First-principles data

PBEsol on HSE06 geometries predicts that a substitutional Nb impurity at the Hf site adjacent to a substitutional Si impurity at the Hf site (Nb_{Hf}–Si_{Hf}) in monoclinic HfO2 (charge -2, spin 1/2, about C1 symmetry, nucleus: Nb with 7 O at 2.09 to 2.30 Å, part of the defect and with the most spin) (remark: may be spin-contaminated) has a net spin on the atom (in its Voronoi cell) of 1.319 electrons.